Simulation summary

r²SCAN + a Boltzmann size-effect model run on Cu3Au-type TiIr₃, (111) top surface, current in that plane and perpendicular to [10-1], single crystal with fully diffuse surfaces (remark: not checked against measurements; its bulk resistivity comes from a calculation that missed its lab check) finished: thin-film resistivity at 295 K (5 nm thick) = 20.7 μΩ cm, thin-film resistivity at 295 K (10 nm thick) = 16.7 μΩ cm, thin-film resistivity at 295 K (20 nm thick) = 14.6 μΩ cm
r²SCAN + a Boltzmann size-effect model run on Mg in I4/mmm, (100) top surface, current in that plane and perpendicular to [001], single crystal with fully diffuse surfaces (remark: in this method it relaxed into a higher symmetry; the lattice has imaginary phonons at 295 K in one or more functionals) finished: thin-film resistivity at 295 K (5 nm thick) = 9.73 μΩ cm, thin-film resistivity at 295 K (10 nm thick) = 6.72 μΩ cm, thin-film resistivity at 295 K (20 nm thick) = 5.03 μΩ cm
r²SCAN + a Boltzmann size-effect model run on hafnium nickel silicide (HfNi₂Si₂) in I4/mmm, (001) top surface, current along [100], single crystal with fully diffuse surfaces (remark: not checked against measurements; its bulk resistivity comes from a calculation that missed its lab check) finished: thin-film resistivity at 295 K (5 nm thick) = 28.0 μΩ cm, thin-film resistivity at 295 K (10 nm thick) = 22.3 μΩ cm, thin-film resistivity at 295 K (20 nm thick) = 18.9 μΩ cm
r²SCAN + a Boltzmann size-effect model run on CrB-type ScSi, (111) top surface, current in that plane and perpendicular to [1-10], single crystal with fully diffuse surfaces (remark: not checked against measurements; its bulk resistivity comes from a calculation that missed its lab check) finished: thin-film resistivity at 295 K (5 nm thick) = 52.6 μΩ cm, thin-film resistivity at 295 K (10 nm thick) = 40.5 μΩ cm, thin-film resistivity at 295 K (20 nm thick) = 33.8 μΩ cm